Simulation summary

AlB2-type titanium diboride by DFT (PBE) -> ρ0 × λ (∥ c) 26.79 10⁻¹⁶ Ω m²
InAl in No. 123 by DFT (r2SCAN) -> ρ0 × λ (∥ c) 5.131 10⁻¹⁶ Ω m²